Computed values

Task: estimate the GGA-PBEsol result for MnV2B4 [Imm2].
Answer: DOS near EF (about ±0.4 eV) 0.516 states/eV per atom, degree of spin polarisation around EF 21.18 %, largest atomic spin magnetic moment 1.641 Bohr magnetons and energy relative to the composition-weighted average of Mn3B4 and V3B4 in their Immm forms -10.89 meV/atom

Q: What does GGA-PBEsol give for Zr2Hf4SeS [Amm2]?
A: The ΔEf is -0.77 eV per atom.

Q: What does DFT-LDA give for the (010) surface of AgGaSTe [Cc] (8.4 Å film) (remark: doubtful: it includes the strain energy of another functional's geometry)?
A: The surface energy is 0.46 J m-2.

Task: estimate the HSE result for a neutral missing As atom (next to 2 Al and 2 In) in monoclinic InAl3As3Sb [C2, #5] (48-site supercell) (remark: doubtful).
Answer: calculated widest gap in the density of states around EF 0.513 eV

Q: What does mBEEF give for orthorhombic Fe2Pt3 [Fdd2, #43]?
A: The magnetic moment is 1.55 μ_B/atom.

Q: What does vdW-DF-cx give for a (010) slab of orthorhombic Ca2GaSi [Amm2, #38] (6.6-Å-thick slab)?
A: The electron work function is 2.65 eV.

Q: What does mBEEF give for a neutral O self-interstitial in tetragonal lead(II) squarate (PbC4O4) [I41/amd, #141] (36-atom supercell, referenced to the pure elements) (remark: doubtful: it includes the strain energy of another functional's geometry)?
A: The defect formation enthalpy ΔHf is 2.45 eV.

Task: estimate the HSE result for a (0001) slab of trigonal TaAlSi [P3212, #153] (9.0-Å-thick slab) (remark: doubtful).
Answer: electron work function 3.95 eV